Calculated properties

Q: What does r2SCAN+rVV10 give for the reaction Cl* + SiH3* → SiH3Cl (ligand's removal by a reducing agent's fragment; following SiH3Cl → SiH3* + Cl*; the grafted Si is bonded to three Ru of the surface) on pristine Ru(0001) surface (surface cell area 1.01 nm²) (remark: not checked against measurements; other bonds change too)?
A: The energy of reaction to the separated products is 4.03 eV, the reaction energy to the adsorbed products, before desorption is 0.62 eV and the energy required to desorb the gaseous product is 3.41 eV.

Q: What does r2SCAN on HSE06 geometries give for the nitrogen interstitial in InGaZnO4 (P2/m) (Ga and Zn ordered in rows, charge +1, spin 1, about Cs symmetry, nucleus: Ga with 5 O at 1.87 to 2.11 Å, 2.59 Å from the atom with the most spin) (remark: this charge is never the stable one; the isotropic part lacks core polarization; in a test radical the isotropic part was over 25% off the all-electron value)?
A: The Fermi contact term for ⁶⁹Ga is 22.4 MHz and the Ga-69 dipolar hyperfine constant A_dip (A∥ = A_iso + 2A_dip) is 2.28 MHz.

Q: What does transition-state theory on HSE06-D3(BJ)//r2SCAN+rVV10 give for tricarbonyl(1,3-cyclohexadiene)ruthenium adsorbed on a-SiO2 slab with 4.1 surface OH per nm² (1.45 nm² slab cell, gas phase at 10 Pa) (remark: not checked against measurements; one patch of a glass that a learned potential made; the slab has a lower form)?
A: The lg θeq for molecular adsorption at 250 °C, with no reactions considered is -5.9.

Q: What does rev-vdW-DF2 give for H loss from cyclo[C(O)CCHCH2CCHCHCH2]* to the surface, giving cyclo[C(O)CCHCHCCHCHCH2]* + H*, on Rh(211)?
A: The C-H bond length in the transition state (breaking bond) is 1.48 Å, the magnitude of the imaginary frequency at the transition state in the rigid-slab approximation is 925 cm⁻¹, the q_Bader(ads) at the TS is -0.95 e and the ZPE(TS) − ZPE(reactant state) is -0.21 eV.

Q: What does r2SCAN+rVV10 give for a free-standing (001) film of 6 cation layers cut from monoclinic (P21/c) HfO2 (with 2 × (O added as a peroxide) on each face per 26 Å² cell) (remark: not checked against measurements)?
A: The avg. cation Bader charge, cation layer no. 1 from surface, avg. of both faces is 2.61 e, the avg. cation Bader charge, cation layer no. 2 from surface, avg. of both faces is 2.65 e and the avg. cation Bader charge, cation layer no. 3 from surface, avg. of both faces is 2.65 e.

Task: estimate the rev-vdW-DF2//r2SCAN+rVV10 result for (benzene)(1,3-cyclohexadiene)ruthenium adsorbed on Si(100)-(2×1), with one OH and one H on each dimer, and every OH on the same side of the row (coverage 0.85 per nm², intact) (remark: not checked against measurements).
Answer: adsorption energy E_ads (negative = exothermic) -0.70 eV

Q: What does transition-state theory on rev-vdW-DF2//r2SCAN+rVV10 give for the reaction [C4H10O3P]* + Mo(PhEt)2 → [C4H10O3P]Mo(PhEt)* + PhEt (Mo(PhEt)2 = bis(ethylbenzene)molybdenum) at a full inhibitor layer of butylphosphonic acid (bound by BuPO3H2 + OH* → PC4H10O3* + H2O; 5.4 per nm²) on a-Al2O3 slab with 7.2 surface OH per nm² (1.11 nm² slab cell, gas phase at 10 Pa) (remark: not checked against measurements; crowded by its periodic images; from a constrained structure, not a true saddle; one patch of a glass that a learned potential made; the constraint may raise the top; the reference layer relaxed to a lower form; the separated products may be too high; the slab has a lower form; with estimated vibrations)?
A: The log10 of net reaction events per site per second at 150 °C, disregarding competing reactions is -43.5, the log10 of net reaction events per site per second at 250 °C, disregarding competing reactions is -35.7 and the log10 of net reaction events per site per second at 350 °C, disregarding competing reactions is -30.3.

Q: What does PBEsol give for the band of the C-H stretch of CH2 bonded to C and N (the 3rd highest in wavenumber of 3 such; one mode per cell) at the reacting site after the step Hf(NEtMe)4 → Hf(NEtMe)3* + NEtMe* on bare β-Si3N4(0001) (1.5 nm² cell) (remark: such values missed their lab check in r2SCAN+rVV10; the product may have lower forms)?
A: The harmonic normal-mode frequency is 2762 cm⁻¹.

Q: What does a mean-field microkinetic model on r2SCAN+rVV10//rev-vdW-DF2 (worse than guessing on published processes) give for thermal ALD of Mo on Mo(110) from MoO2I2, then CH3CH(CH3)OH (doses: 10 Pa for 2 s then 100 Pa for 10 s, with 5 s purges) (remark: this model missed its lab check; saturation is unsure, as dense layers rebuild the surface; no growth of Mo; that may be false, as this functional puts deposition too far uphill)?
A: The net Mo gain per ALD cycle at a substrate temperature of 200 °C is 0.00 atoms/nm² and the net Mo gain per ALD cycle at a substrate temperature of 300 °C is 0.00 atoms/nm².

Q: What does a collision-limit estimate on CCSD(T)//PBE0-D3(BJ) give for the gas-phase reaction Si(OMe)3(OiPr) → Si(OMe)2(OiPr) + OMe (remark: not checked against measurements)?
A: The upper-limit estimate of log10(k∞ / s⁻¹) at T = 200 °C is -38.4, the upper-limit estimate of log10(k∞ / s⁻¹) at T = 300 °C is -28.3 and the upper-limit estimate of log10(k∞ / s⁻¹) at T = 400 °C is -21.1.

Q: What does r2SCAN+rVV10 give for charge-compensated Sc-doped tetragonal Hf0.5Zr0.5O2 (P42/nmc) with Sc on 6.25% of cation sites and vacancies on 1.56% of O sites (fully relaxed Hf15Zr15Sc2O63 supercell, one special quasi-random structure)?
A: The ECN of Sc is 6.4, the average bond distance of Sc to its bonded neighbors is 2.154 Å, the ECN of Hf is 6.6, the average bond distance of Hf to its bonded neighbors is 2.136 Å, the ECN of Zr is 6.8 and the average bond distance of Zr to its bonded neighbors is 2.160 Å.

Task: estimate the a collision-limit estimate on r2SCAN-D4//PBE0-D3(BJ) result for the gas-phase reaction CuCp(C2H4) → CuCp + C2H4 (remark: not checked against measurements).
Answer: upper-limit estimate of log10(k∞ / s⁻¹) at T = 200 °C -7.2, upper-limit estimate of log10(k∞ / s⁻¹) at T = 300 °C -2.9 and upper-limit estimate of log10(k∞ / s⁻¹) at T = 400 °C 0.0

Q: What does RPBE on rescaled r2SCAN geometries give for the B_i-N_i defect pair in Cu (Fm-3m) (108-site cell, pair separation 2.87 Å, 2 common host neighbours, B with 6 and N with 6 Cu neighbours) (remark: not checked against measurements; the lone B has another site of nearly the same energy)?
A: The binding energy (positive for attraction) is -0.216 eV.

Task: estimate the r2SCAN + T-matrix and Boltzmann transport result for a carbon dopant on an antimony site in zincblende AlSb (-1 charge state, 1 × 10²⁰ defects per cm³, excluding phonon scattering by free carriers) (remark: this method missed its lab check on dopants that give free carriers).
Answer: ⟨τph-def⁻¹⟩ at 0.5 THz (mass difference only) 0.051 ns⁻¹, ⟨τph-def⁻¹⟩ at 1 THz (mass difference only) 0.81 ns⁻¹, ⟨τph-def⁻¹⟩ at 1.5 THz (mass difference only) 4.7 ns⁻¹, ⟨τph-def⁻¹⟩ at 2 THz (mass difference only) 18 ns⁻¹ and ⟨τph-def⁻¹⟩ at 3 THz (mass difference only) 78 ns⁻¹

Q: What does HSE06 on r2SCAN+rVV10 geometries give for polar orthorhombic (Pca21) ZrO2 with Te on 12.5% of the cation sites (stress-free, one quasi-random Zr28Te4O64 cell, uniform polarization reversal with oxygen crossing the cation planes, through Pbcm) (remark: not checked against measurements)?
A: The polarisation switching barrier is 173.7 meV per formula unit.